First-principles data

With rev-vdW-DF2, we obtain for a supported Mg4 cluster on low-cristobalite SiO$_{2}$(101) covered with OSiMe3 at 2.4 groups/nm² and OH at 2.4 groups/nm² (putative global minimum, unreacted with the surface) (remark: the same calculation in r2SCAN+rVV10 missed its lab check; includes a change of depth between the clusters) an energy to split into supported clusters of 2 and 2 atoms of 0.65 eV.